Calculated properties

Within PBEsol, a neutral vanadium-on-Si antisite (site 1 of 2) in VTi₃Si₄ (space group Pmmm, no. 47) (calculated in a cell of 32 atoms) is found to have an electronic DOS in a window of about ±0.4 eV centered on the Fermi energy of 0.694 states/eV per atom. Within PBE0@PBE, YOI (space group P4/nmm, no. 129) is found to have a theoretical energy band gap of 5.23 eV. Within r2SCAN, Pb on the In site in InGa₃Al₂N₆ (space group P4̄m2, no. 115) (1 out of 4) (remark: doubtful: it includes the strain energy of another functional's geometry) is found to have a ΔE_sub of 2.75 eV. NaYAgIn (space group P4mm, no. 99) was studied in PET-OMat-S (machine-learned potential), where its Hill-averaged shear modulus GH equals 11.63 GPa, its Young's modulus (Voigt–Reuss–Hill average) equals 29.02 GPa, its second-order elastic constant C11 equals 45.34 GPa, its second-order elastic constant C12 equals 24.78 GPa, its second-order elastic constant C13 equals 20.66 GPa and its second-order elastic constant C33 equals 15.18 GPa.